Simulation summary

At the PBEsol+D3 level, the (100) surface of Ga4AlSb5 (Imm2) (8.7 Å film) shows an electron affinity of 3.99 eV.

At the DFT-LDA level, monoclinic W3Ge2Si4 (C2/m) shows a formation energy of -0.28 eV/atom.